Mg₁₄InBi (P4/mmm), V_Mg⁰ (site 5 of 5), 32-atom cell, μ_i = μ_i(pure element) / r2SCAN+D3(BJ) (remark: doubtful: it includes the strain energy of another functional's geometry) / defect formation energy 0.76 eV
AgMnSe₂ (P3̄m1), (101̄0) face, 13.0 Å thick film / r2SCAN meta-GGA / work function φ 5.50 eV